First-principles data

- La4NbSe2S (space group Fmmm): r2SCAN formation energy -1.4 eV per atom